TiMoGa (I4mm) / r2SCAN meta-GGA / lattice constant a: 3.298 Å / lattice parameter c: 8.545 Å
(010) Ag$_5$Sn surface (C2/m), 8.8 Å thick film / HSE06 hybrid DFT / electronic density of states near the Fermi level (within about 0.2 eV): 0.197 states/eV per atom
(010) PbCd$_2$ZnSe$_4$ surface (Cm), 6.4 Å thick film / r2SCAN meta-GGA / electron affinity: 3.55 eV
L12 TaIr$_3$, Fe-on-Ir substitution, 1 of 24 replaced / rev-vdW-DF2 (remark: doubtful: it includes the strain energy of another functional's geometry) / energy of substitution: 0.81 eV
NiTaO$_4$ (I4$_1$md) / r²SCAN+rVV10 / formation energy: -2.24 eV per atom
(101) Nb$_4$NiAs surface (P4/mcc), 3.9 Å thick film / r2SCAN meta-GGA / mean nearest-neighbour distance: 2.507 Å / film thickness (nucleus to nucleus): 2.964 Å / shortest interatomic distance: 2.374 Å
Hf$_4$PdGa (P4/mcc), In-on-Pd substitution, 1 of 4 replaced / HSE06 hybrid DFT / electronic density of states near the Fermi level (within about 0.4 eV): 0.766 states/eV per atom
(10$\bar{1}$0) Y$_3$AuAl$_3$Ge$_2$ surface (P$\bar{6}$2m), 12.1 Å thick film / r2SCAN meta-GGA / mean nearest-neighbour distance: 2.758 Å / film thickness (nucleus to nucleus): 10.95 Å / shortest interatomic distance: 2.630 Å
Nb$_8$AsP$_7$ (Cmm2), neutral antisite As on the P sublattice (site 4 of 4), supercell of 32 atoms / r2SCAN meta-GGA / electronic density of states near the Fermi level (within about 0.4 eV): 0.241 states/eV per atom
Y$_2$TeSe (R3m), Cl-on-Se substitution, 1 of 7 replaced / r²SCAN+D3(BJ)+SOC (remark: doubtful: it includes the strain energy of another functional's geometry) / energy of substitution: 1.51 eV
(101) Sc$_4$ZrAg surface (P4/mmm), 9.3 Å thick film / HSEsol / electronic density of states near the Fermi level (within about 0.2 eV): 0.721 states/eV per atom
Lu$_2$SnCl$_2$ (P$\bar{3}$m1), 2D sheet, 1L / r²SCAN+D3(BJ) / formation energy: -1.58 eV per atom
(001) copper(II) hexafluorozirconate surface (C2/m), 4.1 Å thick film / r2SCAN meta-GGA / mean nearest-neighbour distance: 1.898 Å / film thickness (nucleus to nucleus): 3.798 Å / shortest interatomic distance: 1.876 Å
Hf$_{10}$Ga$_6$N (P$\bar{3}$1m) / MACE-MPA-0 (machine-learned potential) / mean atomic volume: 18.1 Å³/atom
hexagonal gallium(III) sulfide, C-on-S substitution (site 3 of 3), 1 of 18 replaced / DFT (PBEsol) / energy of substitution: 5.22 eV
Cu$_7$Ge (Fm$\bar{3}$m), neutral Cu-site vacancy (next to 12 Cu), supercell of 32 atoms / OFR2 / electronic density of states near the Fermi level (within about 0.4 eV): 0.285 states/eV per atom